1. HF-induced Si-Si cleavage of the SiGe model cluster SiH2(OH)-Si(SiH3)(GeH3)2 in water, associative attack at 1 molar etchant, with 3 more water molecules included explicitly: ωB97M-V/C-PCM//B3LYP-D4 (remark: this method missed its lab check) reactant-complex free energy at 25 °C, referenced to the free reactants 28.8 kJ mol⁻¹, ΔG(separated reactants → TS1) for Si-F formation with 2 H transfers at 25 °C 67.9 kJ mol⁻¹, free energy of intermediate 1 (adduct) at 25 °C with respect to the separated reactants 59.3 kJ mol⁻¹, Gibbs free energy of TS2 (Si–Si bond cleavage) relative to the separated reactants at 25 °C 67.5 kJ mol⁻¹, G_rel of intermediate 2 after bond scission and attachment of a new group to the center (25 °C, reference: separated reactants) 57.4 kJ mol⁻¹, product-complex free energy at 25 °C, referenced to the free reactants -78.1 kJ mol⁻¹
2. vitreous Nb2O5, reaction Nb-O + H2O → Nb-OH + H-O of one molecule with one Nb-O bond, site selected as typical, Nb–O distance 2 Å, first shell of 6 O for the attacked Nb and 2 Nb for the leaving O, Nb–O–Nb = 163°: PBE0-D3(BJ) on r2SCAN+rVV10 geometries (remark: a learned potential made the glass) calculated E_LUMO − E_HOMO at Γ for the starting cell without the molecule 5.09 eV, calculated reactant-state energy gap of the cell at the Gamma point (molecule alongside) 5.08 eV
3. a free-standing (-201) film of 8 cation layers cut from β (C2/m) Ga2O3, indexed on a 12.2 × 3.0 × 5.8 Å cell, bare: r2SCAN+rVV10 (remark: not checked against measurements) mean bond length of surface oxygen with 3 cation neighbours 1.89 Å, average net atomic charge (Bader) of surface oxygen with 3 cation neighbors -1.26 e, mean bond length of surface oxygen with 4 cation neighbours 2.04 Å, average net atomic charge (Bader) of surface oxygen with 4 cation neighbors -1.31 e
4. the Σ37 (750)[001] symmetric tilt grain boundary in fcc Al: RPBE (remark: not checked against measurements) work of separation into two free surfaces 1.45 J/m2
5. interstitial O in a stack of amorphous HfO2 and amorphous SiO2 between TiN(001) electrodes with 1.7 more O per nm², 10.5 Å from the electrode's outer plane at interface 1 (with the amorphous HfO2) and 1.7 Å from the boundary between the oxides, in the amorphous HfO2, 8.6×10¹³ per cm²: HSE06 (remark: one site in one model; the defect moves or rebonds away from this site) Bader charge transfer from defect to electrode, in electrons gained by the electrode -0.96, shortest bond distance from the O atom, to a neighboring Hf 1.93 Å, oxygen Bader charge -1.32 e
6. the reaction Co(CH2CHCH2)(CO)3* + O* → Co(CH2CHCH)(CO)3* + OH* on Co(0001): optB88-vdW//rev-vdW-DF2 (remark: the same calculation in rev-vdW-DF2 missed its lab check) activation energy E_a (reference: reactants adsorbed separately) 1.12 eV
7. Zr-doped wurtzite Zn0.67Mg0.33O with Zr on 2.08% of cation sites and charge-compensating vacancies on 2.08% of cation sites, no applied stress, one SQS realization with cell contents Zn30Mg16ZrO48: r2SCAN (remark: not checked against measurements) static dielectric constant perpendicular to c at fixed strain 7.46, κ_33 (static, fixed strain) 9.67
8. alpha-quartz SiO2 (space group #154), Cr-for-Si substitution, charge -2, spin 2, about C2 symmetry, nucleus: O with 2 Si at 1.60 to 1.63 Å, 3.47 Å from the atom with the most spin, mean of 2 alike: r2SCAN on HSE06 geometries oxygen-17 quadrupole coupling constant (QCC) -5.15 MHz, ∫(ρ↑ − ρ↓) dV over the atom's Voronoi cell 0.004 electrons
9. the gas-phase ion-pair formation e⁻ + SiEt(OMe) → SiEt⁺ + OCH3⁻ + e⁻: r2SCAN-D4//ωB97X-D3(BJ) (remark: not checked against measurements) thermodynamic threshold energy at 0 K 9.92 eV
10. Si0.5Ge0.5(100) 2×1 with a single Cl bonded to each dimer atom, etch step (*Si)SiCl3 + Cl(g) → *Si• + SiCl4(g) (Cl• breaking the last Si-Si back bond; once the site has reacted with 2 Cl2), 1.22 nm^2 surface supercell: transition-state theory on RPBE//r2SCAN+rVV10 (remark: r2SCAN+rVV10 missed its lab check on barriers; includes the strain of a crowded layer; one random arrangement of the alloy; semilocal DFT tends to lower or remove radicals' barriers; without the halogen atom's spin-orbit coupling) log10 of the rate per vacant site in s⁻¹ for barrier crossing from the gas phase, 1 Torr and 25 °C -2.5, log10 of the rate per vacant site in s⁻¹ for barrier crossing from the gas phase, 1 Torr and 250 °C 0.4, log10 of the rate per vacant site in s⁻¹ for barrier crossing from the gas phase, 1 Torr and 600 °C 2.0
11. O at the Σ11 (113) symmetric tilt boundary about [1-10] in fcc Ir, taking the place of iridium atoms, 1.17 solute atoms per square nanometre: r2SCAN min. O-Ir interatomic distance, d_min 1.92 Å, q_Bader(O solute) -0.82 e, segregation-induced normal expansion of the grain boundary, relative to the undecorated boundary -0.02 Å
12. formation of SiHF2(GeH3) and H2 from HF and SiH2F(GeH3) in aqueous solution, 1 molar in pure water, molecules treated as undissociated, explicit solvent omitted: r2SCAN-D4/SMD//B3LYP-D4 (remark: checked against only a few measurements; the continuum hydrates HF too weakly) reaction free energy at 25 °C -116.4 kJ mol⁻¹
13. TaNBr4_ad + H_ad → TaNBr3_ad + HBr_ad on TaN(10-11) (ε phase, N-terminated): optB88-vdW//rev-vdW-DF2 (remark: the same calculation in rev-vdW-DF2 missed its lab check; close to its periodic image, so may depend on the cell's size; the barrier may be far too high, as the path may not begin at the reactant's lowest pose; only an estimate, as no saddle converged) activation energy E_a (reference: reactants adsorbed separately) 3.36 eV
14. amorphous indium gallium zinc oxide with an atomic ratio of In:Ga:Zn = 3:1:2, O atom (bonded to 2 In and 1 Zn at 1.88 to 2.10 Å), melt-quench model no. 2, without defects: r2SCAN (remark: such values missed their lab check; a learned potential made the glass) NQCC C_Q for ¹⁷O 4.95 MHz, EFG asymmetry parameter η 0.56
15. HF2⁻-induced Si–Si cleavage of Si(SiH3)2F-SiH3 in water (cluster model for Si), associative attack at 1 molar etchant, with 3 more water molecules included explicitly: DLPNO-CCSD(T)/CBS//B3LYP-D4 plus ωB97M-V/SMD solvation (remark: this method missed its lab check; no saddle was found, so a constrained structure stands in for it) ΔG‡(TS1) vs. separated reactants (Si–F formation, 25 °C) 49.2 kJ mol⁻¹
16. a-Si3N4 with an areal density of 4.3 per nm² for NH2 and 4.3 per nm² for NH, reaction N-H* + SiCl4 → N-SiCl3* + HCl, simulation cell cross-section 1.16 nm²: optB88-vdW//r2SCAN+rVV10 (remark: r2SCAN+rVV10 missed its lab check on barriers; includes a surface proton's move; its edge-sharing tetrahedra may be unusually reactive; one patch of a glass that a learned potential made; the slab has a lower form) E_TS − E_IS, with the adsorbed state as initial state (IS) 0.65 eV